First-principles data

Within DFT (r2SCAN), a neutral Ag vacancy in MgY3Ag4 in P4/mmm (32-atom cell) is found to have a largest shift of a host atom of 0.148 Å.

Within DFT (r2SCAN), neutral Zr_{i} in ScHfZr6 in P-6m2 (24-atom simulation cell) is found to have a largest shift of a host atom of 2.242 Å.